Calculated properties

According to HISS, the point defect Os_Ti in rutile (TiO₂) (N↑ − N↓ equivalent to 3 μB at q = +1 and 2 μB at q = 0) (remark: depends on the cell's size; such values missed their lab check) has a Franck–Condon shift d_FC in charge state +1, from the geometry of charge state 0 of 0.96 eV, a mean number of phonons emitted (Huang–Rhys factor) on relaxing in charge state +1 from the charge 0 geometry of 14, an effective phonon energy ħΩ in charge state +1, along the +1/0 configuration coordinate of 59 meV, a Franck–Condon shift d_FC in charge state 0, from the geometry of charge state +1 of 0.93 eV, a mean number of phonons emitted (Huang–Rhys factor) on relaxing in charge state 0 from the charge +1 geometry of 15 and an effective phonon energy ħΩ in charge state 0, along the +1/0 configuration coordinate of 57 meV.

According to harmonic transition-state theory on rev-vdW-DF2, the bond-breaking step MoO₂F₂* → MoOF₂* + O* on oxygen-precovered molybdenum (110), 10.7 O nm⁻² (A = 1.12 nm²) (remark: this method missed its lab check on clean surfaces' barriers; the layer rearranges into a higher form than its reference, and a lower one may exist; the layer has a lower arrangement that the search missed; the barrier may be far too high, as the path may not begin at the reactant's lowest pose) has a lg(k_fwd/s⁻¹) at 200 °C of 2.7, a lg(k_fwd/s⁻¹) at 300 °C of 4.4 and a lg(k_fwd/s⁻¹) at 400 °C of 5.7.

According to HSE06 on r2SCAN geometries, an O atom (bonded to 1 Ga and 2 Zn; 2.69 Å from the defect) at an O vacancy holding one H (charge -1; as H on metal; the missing O was bonded to 2 Ga and 1 Zn; nearest metals Ga at 1.4 Å, Ga at 2.0 Å, Zn at 2.0 Å, Ga at 3.3 Å and Ga at 3.5 Å) in non-crystalline Ga-Zn oxide of metal composition Ga:Zn = 1:1 (remark: such values missed their lab check; a learned potential made the glass; metals trap two of the electrons; includes a lasting rearrangement of the glass) has a C_Q(¹⁷O) of 4.83 MHz.

At the ωB97M-V/SMD//B3LYP-D4 level, the second transition state in the aqueous cleavage of the Ge-Ge bond of GeH(GeH3)(OH)-GeH3 (a cluster model of germanium) by OH⁻ with N(CH3)4⁺ (3 further explicit waters, etchant at 1 mol/L, its parts already together, associative path; at this point: Ge-Ge breaks) (remark: the vibrations don't confirm a saddle) shows a Ge-Ge Wiberg bond order (bond to the leaving group) of 0.09, an IAO-derived charge of the germanium center of 1.01 e and a partial charge on the leaving germanium from intrinsic atomic orbital analysis of -0.41 e.

According to HSE06 on r2SCAN geometries, an O atom (bonded to 1 Ga and 2 Zn; 3.79 Å from the defect) at interstitial H (charge -1; as a hydroxyl; nearest metals Zn at 2.4 Å, Ga at 2.5 Å, In at 2.6 Å, Zn at 2.7 Å and Zn at 2.7 Å) in In-Ga-Zn oxide (amorphous, 1:4:1 metal atomic ratio) (remark: such values missed their lab check; a learned potential made the glass; it may ionize in a larger cell; metals trap two of the electrons, and in HSE06 such forms are almost never as stable as charge +1) has a C_Q(¹⁷O) of 4.88 MHz.

According to HSE06-D3(BJ)//r2SCAN+rVV10, the reaction O-SnCl3* + H2O → O-SnCl2(OH)* + HCl (co-reactant's ligand exchange; following O-H* + SnCl4 → O-SnCl3* + HCl; the grafted Sn is bonded to one O and one OH of the surface) on a-InGaZnO₄ surface with an areal OH density of 6.9 × 10¹⁴ cm⁻² (simulation cell of area 1.16 nm²) (remark: not checked against measurements; includes a rearrangement of the surface; one patch of a glass that a learned potential made; other bonds change too) has an adsorption energy E_ads of the reactant (negative = exothermic) of -1.00 eV.

At the r2SCAN meta-GGA level, MoCo2B4 in Immm (remark: not checked against measurements) shows an open-sheet share of the Fermi surface area of 96 % and a closed electron pocket share of the Fermi surface area of 4 %.

According to CCSD(T)//ωB97X-D3(BJ), the gas-phase dissociative ionization e⁻ + ZnCpCl → ZnCp⁺ + Cl + 2 e⁻ (remark: not checked against measurements) has a thermochemical threshold at 0 K of 11.89 eV.